Computed values

rev-vdW-DF2 gives MeC(NMe)2* + CH3OH* → MeC(NMe)(NHMe)* + CH3O* on Ru(10-11) (HMe-amd: N,N'-dimethylacetamidine, Me-amd: N,N'-dimethylacetamidinate) (remark: not checked against measurements) a reaction energy relative to isolated adsorbed species, without coadsorbate interactions of -0.47 eV.

HSE06-D3(BJ)//r2SCAN+rVV10 predicts that the etch step *TiF + *O + HF(g) + H2O(g) → *TiF-F + *O-H + H2O(g) (HF splitting its H-F bond over TiF and O, with H2O as the proton's relay) on fluorinated anatase TiO2(001), with 4.7 terminal F per nm² (1.28 nm² cell) (remark: not checked against measurements) has a ΔE_rxn (separated reactants → separated products) of -0.80 eV, a ΔE from separated reactants to adsorbed products, prior to desorption of -1.49 eV and an energy change on desorption of the gaseous product of 0.70 eV.